Simulation summary

Within r2SCAN+rVV10, orthorhombic IrNi in Cmmm is found to have a density of states within about 0.2 eV of the Fermi energy of 1.599 states/eV per atom and an average v_F of 3.231 10⁵ m/s.
Within PBE, CrVS4 in P2/m (+2% biaxial strain in the (001) plane) is found to have a density of states within about 0.2 eV of the Fermi energy of 0.627 states/eV per atom, a spin polarization near E_F of -5.82 % and a largest atomic spin magnetic moment of 2.541 Bohr magnetons.
Within PBEsol, rhombohedral Ru3NiSi4 in R3 is found to have a density of states within about 0.2 eV of the Fermi energy of 0.657 states/eV per atom.
Within r2SCAN+rVV10, hexagonal ordered W0.5Mo0.5PBr in P-6m2 (at p = 1.5 GPa) is found to have a density of states within about 0.2 eV of the Fermi energy of 0.964 states/eV per atom.
SbTe in Fm-3m was studied in r²SCAN, where its density of states within about 0.2 eV of the Fermi energy equals 0.608 states/eV per atom and its average v_F equals 13.88 10⁵ m/s.
Within PBEsol, rhombohedral Fe2Ni5 in R-3m ((11-20) plane strained biaxially by -0.75%) is found to have a density of states within about 0.2 eV of the Fermi energy of 1.395 states/eV per atom, a spin polarization near E_F of -52.88 %, a largest atomic spin magnetic moment of 2.322 Bohr magnetons, an energy difference ΔE with respect to the unstrained lattice of 1.436 meV per atom and a mean in-plane normal stress in the tension-positive convention of -2.849 GPa.
orthorhombic RuVO4 in Cmmm ((001) plane strained biaxially by +1%) was studied in PBEsol, where its density of states within about 0.2 eV of the Fermi energy equals 0.549 states/eV per atom, its energy difference ΔE with respect to the unstrained lattice equals 2.680 meV per atom and its mean in-plane normal stress in the tension-positive convention equals 4.705 GPa.
orthorhombic ZrIrSi2 in Pmn21 was studied in revPBE, where its density of states within about 0.2 eV of the Fermi energy equals 0.418 states/eV per atom.